Simulation summary

Q: What does HSE give for YIrAl4Si2 [P4/mmm]?
A: The density of states N(E) averaged over approximately E_F ± 0.4 eV is 0.236 states/eV per atom.

Task: estimate the r²SCAN result for D019 Ti3In [P6_3/mmc].
Answer: density of states N(E) averaged over approximately E_F ± 0.4 eV 1.123 states/eV per atom

Q: What does GGA-PBEsol give for a neutral Ga-on-Al antisite in Ga3AlNAs3 [Pmm2] (32-atom cell)?
A: The density of states N(E) averaged over approximately E_F ± 0.4 eV is 0.059 states/eV per atom.

Task: estimate the HSE result for neutral V_Zn (site 2 of 2) in MgRh4Zn3 [R-3m] (32 atoms/cell).
Answer: density of states N(E) averaged over approximately E_F ± 0.4 eV 0.436 states/eV per atom